DFT results

formula; space group; theory; result; measured
KInSn₄S₁₀ (potassium indium tin sulfide); #12; r²SCAN+rVV10; "density 3.91 g/cm³; energy above competing phases 8 meV/atom; cohesive energy 3.70 eV/atom"; -
R-niobium pentoxide; -; r2SCAN; "density 4.50 g/cm³; energy above competing phases 8 meV/atom; cohesive energy 6.75 eV/atom"; "Nb2O5 (monoclinic): density 4.6 g/cm³; Nb2O5 (phase not stated): cohesive energy 6.79 eV per atom"
Ti₂MnGe (titanium manganese germanide); #216; r2SCAN; "density 6.23 g/cm³; energy above competing phases 239 meV/atom; cohesive energy 4.41 eV/atom; states at Fermi level 0.80 per eV per atom"; -
Mg₁₃Rh(CN₂)₁₄; #164; PBEsol; "density 2.68 g/cm³; energy above competing phases 39 meV/atom; states at Fermi level 0.06 per eV per atom"; -